IrRh3 (space group Pm-3m, no. 221) was studied in PBEsol, where its room-temperature resistivity equals 5 uOhm cm. Within PBEsol, CuNiSn4 (space group P4/mmm, no. 123) is found to have a room-temperature resistivity of 11 uOhm cm. Hf3Ru2Ir (space group P4/mmm, no. 123) was studied in r2SCAN, where its room-temperature resistivity equals 30 uOhm cm. TiGa2Al (space group I-4m2, no. 119) was studied in PBEsol, where its room-temperature resistivity equals 11 uOhm cm. TaNb2Al (space group P4/mmm, no. 123) was studied in r2SCAN, where its room-temperature resistivity equals 30 uOhm cm. Within PBEsol, Hf4MoPd (space group P4/mmm, no. 123) (cell parameters taken from Ti4MoPd) is found to have a room-temperature resistivity of 24 uOhm cm. Sc3CuGa5 (space group P-62m, no. 189) was studied in PBEsol, where its room-temperature resistivity equals 42 uOhm cm. Within r2SCAN, ZrWNb2 (space group Fm-3m, no. 225) (cell parameters taken from ZrWMo2) is found to have a room-temperature resistivity of 20 uOhm cm. Within PBEsol, MgLaNi2Ga2 (space group P-3m1, no. 164) is found to have a room-temperature resistivity of 31 uOhm cm. SrMgAg2 (space group R-3m, no. 166) was studied in PBEsol, where its room-temperature resistivity equals 8 uOhm cm. Within r2SCAN, Ta3N2 (space group R-3c, no. 167) is found to have a room-temperature resistivity of 47 uOhm cm. TaWInC (space group P-6m2, no. 187) was studied in r2SCAN, where its room-temperature resistivity equals 37 uOhm cm. Ba2ZnCu (space group P4/mmm, no. 123) was studied in r2SCAN, where its room-temperature resistivity equals 61 uOhm cm. IrPt (space group R-3m, no. 166) was studied in r2SCAN, where its room-temperature resistivity equals 9 uOhm cm. Nb6TiPt (space group Pm-3, no. 200) was studied in PBEsol (remark: doubtful), where its room-temperature resistivity equals 110 uOhm cm. MgScIrCu (space group F-43m, no. 216) was studied in r2SCAN, where its room-temperature resistivity equals 14 uOhm cm.